Computed values

* CsCdPO4 (P21): r2SCAN (remark: signs depend on the cell's orientation) piezoelectric stress coefficient (e14) 0.02 C/m², piezoelectric stress coefficient (e16) 0.15 C/m², piezoelectric stress coefficient (e21) 0.10 C/m², piezoelectric stress coefficient (e22) -0.27 C/m², piezoelectric stress coefficient (e23) 0.03 C/m², piezoelectric stress coefficient (e25) -0.01 C/m²
* Cs₂NiP₂S₆ (P2₁/c): r2SCAN+rVV10 highest mode slope 5.1 cm-1/GPa, highest mode Gruneisen parameter 0.17, least Gruneisen parameter of modes from 50 cm-1 0.01, bulk modulus 20 GPa